TaCu2Al (P4mm) / SevenNet-l3i5 (machine-learned potential) / elastic constant C44: 77.93 GPa / Poisson's ratio (Hill average): 0.385 / longitudinal speed of sound in a polycrystal: 4.529 km/s / transverse speed of sound in a polycrystal: 1.958 km/s / elastic Debye temperature: 270.2 K
AlCo2Zr2 (P4/mbm, tetragonal) / PET-OMat-S (machine-learned potential) / elastic constant C44: 54.39 GPa / Poisson's ratio (Hill average): 0.357 / longitudinal speed of sound in a polycrystal: 5.382 km/s / transverse speed of sound in a polycrystal: 2.540 km/s / elastic Debye temperature: 337.0 K
Al4Ga4Fe4Sc (I4/mmm, tetragonal) / r2SCAN (remark: doubtful) / elastic constant C44: 68.35 GPa / Poisson's ratio (Hill average): 0.200
Pd3Ca2Si (R-3m, rhombohedral) / MACE-MPA-0 (machine-learned potential) / elastic constant C44: 29.45 GPa / Poisson's ratio (Hill average): 0.310
Ta2Hf2CN3 (P-3m1, trigonal) / PET-OMat-S (machine-learned potential) / elastic constant C44: 110.4 GPa / Poisson's ratio (Hill average): 0.283 / longitudinal speed of sound in a polycrystal: 5.757 km/s / transverse speed of sound in a polycrystal: 3.168 km/s / elastic Debye temperature: 468.6 K
Y2CaAs2 (P4/mbm, tetragonal) / PET-OMAD-S (machine-learned potential) / elastic constant C44: 46.62 GPa / Poisson's ratio (Hill average): 0.212 / longitudinal speed of sound in a polycrystal: 5.154 km/s / transverse speed of sound in a polycrystal: 3.115 km/s / elastic Debye temperature: 357.4 K
MoW2Ta3 (P3m1, trigonal) / EAM (force field) / elastic constant C44: 93.37 GPa / Poisson's ratio (Hill average): 0.316 / longitudinal speed of sound in a polycrystal: 4.729 km/s / transverse speed of sound in a polycrystal: 2.453 km/s / elastic Debye temperature: 319.4 K
AlZn3Ca2 (P63/mmc, hexagonal) / PET-MAD-S 1.6 (machine-learned potential) / elastic constant C44: 37.80 GPa / Poisson's ratio (Hill average): 0.205 / longitudinal speed of sound in a polycrystal: 4.910 km/s / transverse speed of sound in a polycrystal: 2.990 km/s / elastic Debye temperature: 362.8 K
BaSr2Ag6 (P6/mmm) / PET-OMat-S (machine-learned potential) / elastic constant C44: 16.39 GPa / Poisson's ratio (Hill average): 0.307 / longitudinal speed of sound in a polycrystal: 2.860 km/s / transverse speed of sound in a polycrystal: 1.508 km/s / elastic Debye temperature: 164.2 K
CuAuPt4Co2 (P4mm, tetragonal) / SevenNet-l3i5 (machine-learned potential) / elastic constant C44: 68.00 GPa / Poisson's ratio (Hill average): 0.356
ordered MgSe0.8Te0.2 (I-4m2, tetragonal) / PET-MAD-S 1.6 (machine-learned potential) / elastic constant C44: 24.64 GPa / Poisson's ratio (Hill average): 0.332 / longitudinal speed of sound in a polycrystal: 4.471 km/s / transverse speed of sound in a polycrystal: 2.243 km/s / elastic Debye temperature: 247.4 K
Mn3Fe5 (R-3m) / PET-OMat-S (machine-learned potential) (remark: not the ground state) / elastic constant C44: 63.49 GPa / Poisson's ratio (Hill average): -0.167 / longitudinal speed of sound in a polycrystal: 3.699 km/s / transverse speed of sound in a polycrystal: 2.797 km/s / elastic Debye temperature: 403.3 K
AgAuScY (P4mm, tetragonal) / PET-OMAD-S (machine-learned potential) / elastic constant C44: 39.92 GPa / Poisson's ratio (Hill average): 0.332 / longitudinal speed of sound in a polycrystal: 3.833 km/s / transverse speed of sound in a polycrystal: 1.923 km/s / elastic Debye temperature: 233.6 K
AgPdZr (P63/mmc, hexagonal) / PET-OMAD-S (machine-learned potential) / elastic constant C44: 32.81 GPa / Poisson's ratio (Hill average): 0.408 / longitudinal speed of sound in a polycrystal: 4.263 km/s / transverse speed of sound in a polycrystal: 1.682 km/s / elastic Debye temperature: 218.3 K
Al2Ga2Mg (I4/mmm, tetragonal) / PET-OMat-S (machine-learned potential) / elastic constant C44: 11.91 GPa / Poisson's ratio (Hill average): 0.383 / longitudinal speed of sound in a polycrystal: 4.503 km/s / transverse speed of sound in a polycrystal: 1.963 km/s / elastic Debye temperature: 246.1 K
Na2K2SeTe (P4mm, tetragonal) / PET-OMat-S (machine-learned potential) / elastic constant C44: 10.17 GPa / Poisson's ratio (Hill average): 0.258 / longitudinal speed of sound in a polycrystal: 3.369 km/s / transverse speed of sound in a polycrystal: 1.924 km/s / elastic Debye temperature: 198.8 K